Compound	Case	Theory	Remark	C_Q (e²qQ/h) of ¹⁷O [MHz]	Electric field gradient asymmetry parameter
amorphous InGaZnO4	O atom (neighbours Ga at 1.85 Å (which has 4 O), In at 2.19 Å (6 O), In at 2.23 Å (6 O), In at 2.63 Å (6 O); 3.93 Å from the defect) at an O vacancy (charge +2; the missing O was bonded to 2 Ga and 1 Zn; nearest metals Ga at 2.3 Å, Zn at 2.4 Å, Ga at 2.4 Å, Ga at 3.1 Å and In at 3.5 Å)	HSE06 on r²SCAN geometries	such values missed their lab check; a learned potential made the glass	4.31	0.10